Crystal  Space group  Case  Method  Result  lab value
cubic Sm4Ru7Ge6  Im-3m, no. 229  -  r²SCAN  B0 146 GPa  -
Mo4N5  P63mc  -  r²SCAN  crystal density 8.52 g/cm^3; decomposition energy (negative if stable) 146 meV/atom; crystal binding energy relative to isolated atoms 5.60 eV atom⁻¹; density of states at the Fermi level 0.39 per eV per atom  -
CsRh14Te2  P4/mmm  -  r2SCAN+rVV10  ΔHf -0.13 eV atom⁻¹  -
ZnAl2Te4  I-4  -  r²SCAN  mean atomic volume 31.1 Å^3/atom  -
LiGaS2  I-42d  -  G0W0 with spin-orbit coupling  calculated energy gap 4.87 eV  LiGaS2 (Pna21): band gap 4.15 eV
orthorhombic Ta5B6  Cmmm, no. 65  (101)-oriented surface  r²SCAN  vacuum work function 4.29 eV  -
orthorhombic NaCdInI2Br2  Pnma, no. 62  -  HSE06  calculated energy gap 2.78 eV  -
rhombohedral Ni13Ir2O16  R-3m, no. 166  -  r2SCAN+U  mean atomic volume 9.7 Å^3/atom  -
cubic Sr3Mg3Sb4  I-43d, no. 220  -  r²SCAN  crystal density 4.48 g/cm^3; decomposition energy (negative if stable) 272 meV/atom; crystal binding energy relative to isolated atoms 2.83 eV atom⁻¹  -
hexagonal Zr12Pb5C8  P63/mmc, no. 194  -  PBEsol  ΔHf -0.79 eV atom⁻¹  -
ZrW3Re4N12  C2/m  -  PBEsol  calculated energy gap 0.00 eV  -
rhombohedral Rb4YSc3S8  R-3m, no. 166  -  r²SCAN  mean atomic volume 25.1 Å^3/atom  -